Calculated properties

PBEsol gives gallium antimonide (Ga2Sb) [P63/mmc, #194] (-1.2% strain applied along the [0001] axis) (remark: doubtful) a density of states within about 0.2 eV of the Fermi level of 0.418 states/eV per atom and an energy relative to the unstrained cell of 0.557 meV/atom.
optB86b-vdW+U gives calcium iridium germanide (CaIrGe2) [R-3m, #166] a density of states within about 0.2 eV of the Fermi level of 0.589 states/eV per atom and a mean Fermi velocity of 4.131 10⁵ m/s.
BLYP+U gives Lu2PdAg intermetallic [P4/mmm, #123] a density of states within about 0.2 eV of the Fermi level of 0.702 states/eV per atom.
SG4 predicts that Ag5Sn intermetallic [P-62m, #189] has a density of states within about 0.2 eV of the Fermi level of 0.307 states/eV per atom.
BEEF-vdW predicts that Fe3PbSb2 [P-6m2] has a density of states within about 0.2 eV of the Fermi level of 0.831 states/eV per atom, a spin polarisation near the Fermi level of -40.23 % and a largest spin moment on one atom of 2.504 μB.
LDA predicts that copper titanium arsenide (Cu2TiAs2) [P-3m1, #164] (lattice fixed to that of Cu2HfAs2) has a density of states within about 0.2 eV of the Fermi level of 0.290 states/eV per atom.
TM predicts that Ge3C [R-3m, #166] (+0.8% isotropic strain within the (0001) plane) has a density of states within about 0.2 eV of the Fermi level of 0.072 states/eV per atom.
r2SCAN+rVV10 gives Cu2Ge2STe3 [R3m, #160] (remark: doubtful) a density of states within about 0.2 eV of the Fermi level of 0.493 states/eV per atom.